Simulation summary

When Bi2Se2ICl [Pmn21, #31] is calculated with DFT-r2SCAN (remark: doubtful: it includes the strain energy of another functional's geometry), the heat of formation is -0.65 eV atom⁻¹. We ran DFT-PBE on W3Pt [P2/m] and found that its density ρ is 19.26 g cm⁻³, its ⟨d_NN⟩ is 2.680 Å, its a-axis length is 5.396 Å, its lattice parameter b is 4.433 Å, its lattice constant c is 5.553 Å and its lattice parameter β (conventional cell) is 104.2 degrees. We ran DFT-PBEsol on orthorhombic NiSi [Pnma, #62] (+0.8% biaxial strain in the (001) plane) and found that its mean density of states in a window of roughly ±0.2 eV centred on E_F is 0.249 states/eV per atom, its E_strained − E_unstrained is 1.315 meV/atom and its average in-plane normal stress (+ tensile, − compressive) is 2.392 GPa. When CdZrO2Br2 [P4mm] is calculated with GLLB-SC, the conduction-band effective mass is 0.46 m0.